Computed values

BaHOCl (Pnma, #62), V(O)× center, periodic cell with 32 atoms / DFT-HSE06 / calculated widest gap near the Fermi level 5.506 eV / calculated gap between filled and empty levels 5.506 eV
chalcopyrite InCuS2, Ti(Cu) center, doped with 10% titanium / DFT-HSE06 (remark: doubtful) / calculated widest gap near the Fermi level 0.779 eV [experiment: undoped InCuS2 (I-42d): band gap = 1.53 eV (bulk)]
CdHg2ZnTe4 (P-4m2) / DFT-HSE06 / calculated widest gap near the Fermi level 0.771 eV / calculated gap between filled and empty levels 0.771 eV
NaKTeBr6 (P312, #149) / DFT-HSE06 / calculated widest gap near the Fermi level 3.286 eV / calculated gap between filled and empty levels 3.286 eV